Calculated properties

Task: estimate the r²SCAN+rVV10 result for Sb<sub>2</sub>Te<sub>3</sub> [R-3m] (tetradymite structure, uniaxial tension along [0001], other stresses relaxed).
Answer: [2-1-10] lateral strain at a longitudinal tensile strain of 1% -0.2 %, [2-1-10] lateral strain at a longitudinal tensile strain of 2.5% -0.4 %, [2-1-10] lateral strain at a longitudinal tensile strain of 5% -0.7 %, [2-1-10] lateral strain at a longitudinal tensile strain of 7.5% -0.9 %, [2-1-10] lateral strain at a longitudinal tensile strain of 8.8% -1.0 % and [2-1-10] lateral strain at a longitudinal tensile strain of 10% -1.0 %

Task: estimate the PBEsol + harmonic transition-state theory on rescaled r²SCAN geometries and vibrations result for Cl migration by the interstitial mechanism in NbN [P-6m2] (at rest Cl takes a site of N and pushes that atom out, in the fastest direction, along [001], under 1 bar each of HCl and H2, as if the solution stayed dilute and no compound formed) (remark: not checked against measurements; the small cell strains the interstitial, raising its energy; the small cell strains the saddle, raising its energy; a lower path may have been missed; reaching this path from the most stable site may cost more).
Answer: log10 permeability in atoms/(m·s) at 100 °C -145.5, log10 permeability in atoms/(m·s) at 400 °C -73.0 and log10 permeability in atoms/(m·s) at 800 °C -39.3

Task: estimate the r²SCAN+rVV10//rev-vdW-DF2 result for CHCHN adspecies on the Al termination of NiAl(100) (remark: the same calculation in rev-vdW-DF2 missed its lab check).
Answer: formation energy relative to CH<sub>4</sub>(g), NH<sub>3</sub>(g) and H<sub>2</sub>(g) 1.20 eV

Q: What does DFT (LDA) give for polar orthorhombic (Pca21) HfO<sub>2</sub> with C on 3.12% of the anion sites and compensating vacancies on 3.12% of the O sites (no applied stress, Hf<sub>32</sub>C<sub>2</sub>O<sub>60</sub> model cell, single-domain crystal, axis convention: 1 the longest axis, 3 parallel to P on the fluorite-referenced branch) (remark: not checked against measurements)?
A: The piezoelectric constant e<sub>33</sub> is -1.43 C/m2, the piezoelectric constant e<sub>31</sub> is -1.05 C/m2, the piezoelectric constant e<sub>32</sub> is -1.15 C/m2, the piezoelectric constant e<sub>15</sub> is 0.05 C/m2 and the piezoelectric constant e<sub>24</sub> is 0.73 C/m2.

Task: estimate the DFT (r2SCAN) result for a defect pair of As incorporated on the P sublattice and a P vacancy in InP (in the lowest-lying minimum on its diffusion path) (remark: a rival form or path lies close; this method missed its lab check).
Answer: lowest eigenvalue of the elastic dipole tensor in charge state -1, with the Fermi level at the VBM (positive for lattice expansion) -12.4 eV, intermediate principal value of the elastic dipole tensor (positive = expansive) for charge state -1, Fermi level at the VBM -12.4 eV and highest elastic dipole principal value for the defect with charge -1, Fermi level at the top of the valence band (expansion positive) -1.2 eV

Q: What does HISS give for Co on Ti's site in anatase TiO2 [I41/amd] (net spin 1 μB at charge 0 and 2 μB at charge -1, in a metastable form at charge -1) (remark: the same atoms are lower as another defect; a lower electronic state was found)?
A: The configuration coordinate displacement ΔQ for the 0/-1 transition is 1.70 amu^½ Å and the maximum atomic displacement between charge states 0 and -1 is 0.17 Å.

Q: What does DFT (r2SCAN) give for rock salt AlN with Ga on 4.17% of the cation sites and Lu on 4.17% of the cation sites (stress-free, one quasi-random Al44Ga2Lu2N48 cell) (remark: the same calculation in r2SCAN+rVV10 missed its lab check)?
A: The energy relative to the wurtzite-type (B4) structure is 381.8 meV per formula unit.

Task: estimate the harmonic transition-state theory on rev-vdW-DF2 result for the reaction MoCp2Cl2* + H* → MoCp2Cl* + HCl* on Mo(110) (remark: this method missed its lab check on barriers; the barrier may be far too high, as the path may not begin at the reactant's lowest pose; the path's real top is probably higher; probably too high; only an estimate, as no saddle converged).
Answer: log₁₀(k<sub>1</sub>/s⁻¹), forward step, per site with θ = 1 for each adsorbed reactant, T = 200 °C -19.8, log₁₀(k<sub>1</sub>/s⁻¹), forward step, per site with θ = 1 for each adsorbed reactant, T = 300 °C -13.7 and log₁₀(k<sub>1</sub>/s⁻¹), forward step, per site with θ = 1 for each adsorbed reactant, T = 400 °C -9.4

Task: estimate the DFT (r2SCAN) result for an O atom (bonded to 4 In; 3.70 Å from the defect) at interstitial H (charge +1; as a hydroxyl; nearest metals In at 2.6 Å, In at 2.7 Å, In at 2.7 Å, In at 3.0 Å and In at 3.1 Å) in amorphous In-Ga-Zn oxide (In:Ga:Zn = 4:1:1) (remark: such values missed their lab check; a learned potential made the glass).
Answer: C_Q (e²qQ/h) of ¹⁷O -3.46 MHz and EFG asymmetry parameter η 0.55

Task: estimate the TASK result for H_i near the interface of Al<sub>0.5</sub>Ga<sub>0.5</sub>N grown pseudomorphically on GaN(0001) (d = 6.3 Å from interface 1 into Al<sub>0.5</sub>Ga<sub>0.5</sub>N, the Ga face (0001) of GaN against Al<sub>0.5</sub>Ga<sub>0.5</sub>N, Ga_1N_1 bonding for q = +1, Al_1Ga_2 bonding for q = -1) (remark: one site in one model; its depth differs with its charge; the same calculation in HSE06 missed its lab check).
Answer: energy of the +1/-1 transition level relative to the valence-band edge of GaN 2.47 eV

Task: estimate the r²SCAN on r²SCAN+rVV10 geometries result for an O atom (in C4H13HfO4; bonded to H, C and Hf) of reacted Hf(OMe)4 (turned into C4H13HfO4 (with H from the slab, on O)) on OSiMe3- and OH-terminated amorphous SiO<sub>2</sub> (2.1 and 2.1 per nm², respectively) (adsorbate coverage of 0.69 per nm²) (remark: one small patch, and a learned potential made the glass; the surface is metastable, as it has a lower form; other products may be lower).
Answer: ground-state Bader charge of O -1.22 e, Bader charge of O with the core hole (hole charge included) -0.77 e and adsorbate's uptake of Bader electrons in response to core ionisation (overstates the charge transfer) 0.10

Task: estimate the optB88-vdW//rev-vdW-DF2 result for the elementary step HCOOH* → HCOO* + H* on the Ru(10-15) surface precovered by 1.2 chd nm⁻² (1.69 nm² cell, chd: 1,3-cyclohexadiene) (remark: not checked against measurements).
Answer: reaction energy with each species adsorbed separately -1.29 eV

Q: What does r²SCAN+rVV10 with HSE06 band edges give for a C interstitial defect in rocksalt PbSe (remark: a lower state may be missing; such peaks were too low in GaN; this method missed its lab check on levels)?
A: The luminescence peak if a centre of charge -1 captures a hole radiatively is 0.35 eV.

Q: What does DFT (r2SCAN) give for an O atom (bonded to 4 Zn; 3.24 Å from the defect) at an O vacancy with one H 2.2 Å away (charge -1; as H on metal; the missing O was bonded to 1 In and 3 Zn; the metals nearest to the vacant site are Zn at 1.6 Å, In at 1.9 Å, Zn at 2.1 Å, Zn at 2.2 Å and Zn at 3.2 Å) in amorphous InZnO_x (In/Zn = 1/3) (remark: not checked against measurements; a learned potential made the glass; the structure isn't a minimum in HSE06; it may ionize in a larger cell; metals trap two of the electrons, and in HSE06 such forms are almost never as stable as charge +1; without the cell's charged background, about 0.2 eV higher per unit of positive charge; with the core hole its sign may differ)?
A: The initial-state ΔBE(O 1s) vs. the O mean in the defect-free film is -0.03 eV and the change in the atom's initial-state O 1s binding energy on introducing the defect is 0.05 eV.

Task: estimate the LAK with a full core hole on r²SCAN geometries result for an O atom (neighbours In at 2.15 Å (which has 5 O), In at 2.21 Å (5 O), In at 2.22 Å (5 O), In at 2.38 Å (6 O); 2.33 Å from the defect) at an O vacancy (charge 0; the missing O was bonded to 2 In and 1 Ga; nearest metals Ga at 1.6 Å, In at 2.0 Å, In at 2.6 Å, In at 3.1 Å and In at 3.4 Å) in amorphous InGaO_x (In/Ga = 2/1) (1 eV broadening, energies calibrated against the measured ZnO peak) (remark: such values missed their lab check; a learned potential made the glass).
Answer: X-ray absorption onset E<sub>onset</sub> at the O K edge (0.25 Mb criterion) 531.27 eV, spectral centroid E<sub>c</sub> of the oxygen K-edge absorption in the range 528 to 548 eV 537.75 eV, position of the 1st of 3 absorption peaks at the O K edge 533.0 eV, photon energy of O K-edge absorption peak 2 of 3 538.9 eV and O K-edge photoabsorption peak location (no. 3 of 3) 541.9 eV

Q: What does ωB97M-V//r²SCAN+rVV10 give for a neutral Pb atom on Si's site in clean antimony-terminated silicon (001) surface, 2×1 (surface cell area 2.36 nm²) (remark: r2SCAN+rVV10 missed its lab check)?
A: The layer-9-to-layer-2 segregation energy, negative values favour segregation is -0.40 eV, the third-layer segregation energy between the dimer rows, referenced to the ninth layer, negative if favourable is -0.38 eV, the E(layer 4, between dimer rows) − E(layer 9) is -0.27 eV, the segregation energy from the ninth to the fourth atomic layer (under a dimer row), negative if favourable is 0.15 eV and the E<sub>seg</sub>, 9th → 6th layer (negative if favorable) is -0.02 eV.

Task: estimate the TASK on r²SCAN+rVV10 geometries result for a shorted capacitor of tetragonal (P4mm) PbZr0.5Ti0.5O3 (001) between Pd(001) electrodes (17 cation planes thick, ending in PbO, ordered alloy, fcc Pd strained to fit the film, single domain) (remark: the same calculation in HSE06 missed its lab check; an interface reacted).
Answer: electron injection barrier at the electrode from which the polarization points away 2.09 eV, electron Schottky barrier height with polarization pointing toward the interface 2.34 eV, p-type Schottky barrier with polarisation pointing away from the interface 1.31 eV and hole barrier height for polarization directed toward the interface 1.06 eV

Task: estimate the harmonic transition-state theory on RPBE//rev-vdW-DF2 result for the reaction H2O* + O* → 2 OH* on Ni-terminated δ-Ni2Si(100) (axes b < a < c) precovered with 15.3 Si per nm² (1.05 nm² surface supercell).
Answer: base-10 logarithm of the per-site reverse rate constant in s⁻¹ at 300 °C and unit coverages 9.3

Task: estimate the ωB97M-V//r²SCAN+rVV10 result for the reaction Ga* + F* + H2(g) → GaH* + HF(g) at a top Ga atom (originally bonded to 3 N and 3 F) on 3/4-ML F-covered GaN(0001) (ML = one F per top Ga) (surface unit cell of 1.40 nm²) (remark: not checked against measurements; the polar slab has an unscreened field).
Answer: reaction energy of the ligand uptake step 0.87 eV

Q: What does G0W0@ωB97X-D3(BJ)//ωB97X-D3(BJ) give for gaseous RuH2(CO)2 (name: dicarbonyldihydridoruthenium) (remark: not checked against measurements)?
A: The electron binding energy of occupied level 1, numbered downward from the highest with degenerate levels taken together is 8.6 eV, the electron binding energy of occupied level 2, numbered downward from the highest with degenerate levels taken together is 9.2 eV, the electron binding energy of occupied level 3, numbered downward from the highest with degenerate levels taken together is 11.6 eV, the electron binding energy of occupied level 4, numbered downward from the highest with degenerate levels taken together is 11.8 eV, the electron binding energy of occupied level 5, numbered downward from the highest with degenerate levels taken together is 14.2 eV and the electron binding energy of occupied level 6, numbered downward from the highest with degenerate levels taken together is 15.9 eV.

Task: estimate the r²SCAN+rVV10 result for Ti(NMe2)4 adsorbed on fluorinated β-Ga2O3(010), with 2.9 terminal F and 8.7 bridging F per nm² (coverage 0.73 per nm², intact) (remark: the surface is metastable, as it has a lower form).
Answer: shortest bond from adsorbate Ti to surface F 2.05 Å, shortest bond from adsorbate N to surface Ga 2.01 Å, largest Ti-N bond length change, adsorbed minus free molecule 0.226 Å, largest C-N bond length change, adsorbed minus free molecule 0.060 Å and largest C-H bond length change, adsorbed minus free molecule -0.017 Å

Task: estimate the r²SCAN+rVV10 result for the reaction N-H* + Sn(iPr)(NMe2)3 → N-Sn(iPr)(NMe2)2* + HNMe2 (first ligand exchange) on β-Si<sub>3</sub>N<sub>4</sub>(0001) surface with 6.0 NH<sub>2</sub>/nm² and 6.0 NH/nm² (1.50 nm² surface cell) (remark: this method missed its lab check on barriers; includes a rearrangement after desorption).
Answer: overall E<sub>a</sub> (max. rise from any state to a later state, incl. desorption) 1.07 eV

Task: estimate the DFT (r2SCAN) result for an excess Co atom in non-crystalline TiSi<sub>2</sub>O<sub>6</sub> (cell average, taking the minimum-energy configuration from each cell) (remark: not checked against measurements; a learned potential made the glass).
Answer: (3+/2+) CTL above the VBM 0.13 eV

Task: estimate the LAK on r²SCAN geometries result for an O atom (of a hydroxyl; neighbours Ga at 1.86 Å (which has 4 O), In at 2.32 Å (4 O); H at 0.989 Å; 0.99 Å from the defect) at interstitial H (charge -1; as a hydroxyl; nearest metals Ga at 2.4 Å, In at 2.6 Å, Ga at 2.7 Å, Ga at 2.9 Å and Ga at 2.9 Å) in amorphous InGaO_x (In/Ga = 1/5) (remark: such values missed their lab check; a learned potential made the glass; metals trap two of the electrons, and in HSE06 such forms are almost never as stable as charge +1).
Answer: C_Q (e²qQ/h) of ¹⁷O 6.11 MHz and EFG asymmetry parameter η 0.77

Q: What does harmonic transition-state theory on RPBE//rev-vdW-DF2 give for H loss from Si<sub>2</sub>H<sub>6</sub>* to give SiH<sub>3</sub>SiH<sub>2</sub>* and H* on the Si-terminated (10-12) facet of NbSi<sub>2</sub> already carrying 9.1 Cl adatoms per nm² (1.53 nm² surface supercell) (remark: the surface itself rearranges; the layer rearranges into a lower form than its reference; an adsorbed state may be short-lived; it may split as it lands; the layer has a lower arrangement that the search missed; counts from the reactant's rearranged layer; the top may be too high, as its layer is in a higher form than the reactant's; the search may have missed a lower arrangement of the layer; may include a further rebuilding of the surface; the barrier may be far too high, as the top wasn't joined to the reactant; getting through the layer probably has a higher barrier; no saddle, as the path falls straight to the products; the reactant is unbound in this method, so this means little)?
A: The log10 k<sub>fwd</sub> (s⁻¹) at 200 °C is -8.2, the log10 k<sub>fwd</sub> (s⁻¹) at 300 °C is -5.0 and the log10 k<sub>fwd</sub> (s⁻¹) at 400 °C is -2.7.

Task: estimate the DFT (r2SCAN) result for an O atom (bonded to 2 In and 2 Zn; 3.73 Å from the defect) at interstitial H (charge -1; as a hydroxyl; nearest metals Zn at 2.3 Å, Zn at 2.5 Å, In at 2.8 Å, Zn at 3.3 Å and In at 3.3 Å) in amorphous InZnO_x (In/Zn = 1/1) (remark: such values missed their lab check; a learned potential made the glass; it may ionize in a larger cell; metals trap two of the electrons, and in HSE06 such forms are almost never as stable as charge +1).
Answer: C_Q (e²qQ/h) of ¹⁷O -3.02 MHz and EFG asymmetry parameter η 0.60

Task: estimate the PBE0-D3(BJ)//ωB97X-D3(BJ) result for the gas-phase WH(O)F<sub>3</sub>···BH<sub>3</sub> adduct formed prior to ligand exchange to WH<sub>2</sub>(O)F<sub>2</sub> and BH<sub>2</sub>F (calculated as a singlet) (remark: not checked against measurements).
Answer: 298 K enthalpy referenced to the isolated reactants -115.2 kJ/mol

Task: estimate the r²SCAN on r²SCAN+rVV10 geometries result for a C atom (bonded to H and 2 C; one of 4 alike) of intact adsorbed benzotriazole on adsorbate-free Ge(100) with buckled Ge-Ge dimers in a p(2×2) arrangement (adsorbate coverage of 0.78 per nm²) (remark: less sure, as electrons probably drifted into a level that the hole pulls down).
Answer: Bader charge of C with the core hole (hole charge included) -1.22 e and adsorbate's uptake of Bader electrons in response to core ionisation (overstates the charge transfer) 0.22

Task: estimate the RPBE//r²SCAN+rVV10 result for the removal of one surface atom as Ta(g) on (100) face of cubic TaN carrying 5.2 adsorbed oxygen atoms per nm², with no adsorbates beforehand (surface unit cell of 0.77 nm²) (remark: not checked against measurements; a rebuilt layer, which a real surface needn't reach; an upper bound; r2SCAN+rVV10's magnetism here may be an artefact; the starting surface has a lower form).
Answer: ΔE<sub>removal</sub> at the most favorable site found, with any ligands drawn from the surface 9.60 eV

Task: estimate the r²SCAN molecular dynamics result for one impact of a neutral 15 eV Ar atom on amorphous Al<sub>2</sub>O<sub>3</sub> with no surface termination (impact along the surface normal, aimed at 0.1 Å from the centre of the broadest gap between the top-lying atoms, b = 0.60 Å relative to O 1.6 Å below the top and b = 1.78 Å relative to Al 1.7 Å below the top, slab at 0 K, depths from the host's highest atom, sign negative above it) (remark: one trajectory, not a mean; a learned potential made the glass).
Answer: kinetic energy of the target slab 110.6 fs into the simulation 5.25 eV, kinetic energy of the target slab 131.6 fs into the simulation 4.85 eV, kinetic energy of the target slab 149.6 fs into the simulation 5.15 eV, kinetic energy of the target slab 167.6 fs into the simulation 5.49 eV, kinetic energy of the target slab 185.6 fs into the simulation 5.69 eV and kinetic energy of the target slab 227.6 fs into the simulation 4.93 eV

Task: estimate the DFT (r2SCAN) result for the Ti-C pair (Ti on Al's site and interstitial C) in RuAl [Pm-3m] (CsCl type structure, 108-site supercell, 1.98 Å apart, sharing no host neighbours, C beside 1 Al and 4 Ru) (remark: not checked against measurements).
Answer: E<sub>bind</sub> (> 0 attractive, < 0 repulsive) -0.033 eV

Task: estimate the optB86b-vdW on r²SCAN geometries result for Pd incorporated on the N sublattice in VN [P-6m2] (remark: not checked against measurements).
Answer: Pd impurity formation energy, referenced to bulk Pd and N<sub>2</sub> 9.75 eV